Simulation summary

1. chalcopyrite GaCuTe2 [I-42d], temperature: 300, mass of: Te, mass: 32.1: Boltzmann equation in the hybrid HSE06, with Te's mass set to 32.1 wave-like tunneling fraction of κL at 300 K from the HSE06 Boltzmann transport equation with one element's atomic mass altered 1.28 %, four-phonon scattering fraction for heat-carrying phonons at 300 K (BTE, HSE06, one element's mass changed) 15.2 %, κL-weighted median phonon MFP at 300 K (HSE06 BTE, one element's atomic mass modified) 287.0 nm, lattice thermal conductivity along the a axis at 300 K from the Boltzmann transport equation using HSE06, with the mass of one element altered 11.25 W/(m K), lattice thermal conductivity along the b axis at 300 K from the Boltzmann transport equation in HSE06 with the atomic mass of one element changed 11.25 W/(m K), κ_lat,c (300 K, BTE, HSE06, mass substitution on one element) 12.01 W/(m K)
2. Al4GaSb5 [Imm2], temperature: 300, mass of: Ga, mass: 27.0: Boltzmann equation in the hybrid HSE06, with Ga's mass set to 27 wave-like tunneling fraction of κL at 300 K from the HSE06 Boltzmann transport equation with one element's atomic mass altered 0.69 %, four-phonon scattering fraction for heat-carrying phonons at 300 K (BTE, HSE06, one element's mass changed) 21.6 %, κL-weighted median phonon MFP at 300 K (HSE06 BTE, one element's atomic mass modified) 329.0 nm, lattice thermal conductivity along the a axis at 300 K from the Boltzmann transport equation using HSE06, with the mass of one element altered 54.07 W/(m K), lattice thermal conductivity along the b axis at 300 K from the Boltzmann transport equation in HSE06 with the atomic mass of one element changed 42.19 W/(m K), κ_lat,c (300 K, BTE, HSE06, mass substitution on one element) 50.97 W/(m K)
3. LiGe2N3 [Cmc21], temperature: 300, mass of: Li, mass: 60.0: Boltzmann equation in the hybrid HSE06, with Li's mass set to 60 wave-like tunneling fraction of κL at 300 K from the HSE06 Boltzmann transport equation with one element's atomic mass altered 0.84 %, four-phonon scattering fraction for heat-carrying phonons at 300 K (BTE, HSE06, one element's mass changed) 5.8 %, κL-weighted median phonon MFP at 300 K (HSE06 BTE, one element's atomic mass modified) 200.1 nm, lattice thermal conductivity along the a axis at 300 K from the Boltzmann transport equation using HSE06, with the mass of one element altered 20.00 W/(m K), lattice thermal conductivity along the b axis at 300 K from the Boltzmann transport equation in HSE06 with the atomic mass of one element changed 23.91 W/(m K), κ_lat,c (300 K, BTE, HSE06, mass substitution on one element) 28.70 W/(m K)
4. InZnAsSe [Pmn21], temperature: 300, mass of: In, mass: 65.4: Boltzmann equation in the hybrid HSE06, with In's mass set to 65.4 wave-like tunneling fraction of κL at 300 K from the HSE06 Boltzmann transport equation with one element's atomic mass altered 0.84 %, four-phonon scattering fraction for heat-carrying phonons at 300 K (BTE, HSE06, one element's mass changed) 12.3 %, κL-weighted median phonon MFP at 300 K (HSE06 BTE, one element's atomic mass modified) 134.1 nm, lattice thermal conductivity along the a axis at 300 K from the Boltzmann transport equation using HSE06, with the mass of one element altered 11.19 W/(m K), lattice thermal conductivity along the b axis at 300 K from the Boltzmann transport equation in HSE06 with the atomic mass of one element changed 11.90 W/(m K), κ_lat,c (300 K, BTE, HSE06, mass substitution on one element) 10.71 W/(m K)